amorphous GeSe2, reaction Se-Se + H2S → Se-SH + H-Se of one molecule with one Se-Se bond, at one 2.36 Å bond picked as typical, with the attacked Se bonded to 1 Ge and 1 Se, and the leaving Se to 1 Se and 1 Ge at an angle of 101° to the bond, in the product
functional: r2SCAN+rVV10
remark: a learned potential made the glass
partial charge of the attacked selenium from Bader analysis: -0.10 e
Bader effective charge of the departing Se atom: -0.22 e
net atomic charge of the molecule's S from Bader analysis: -0.10 e
Bader charge of the transferred hydrogen: -0.02 e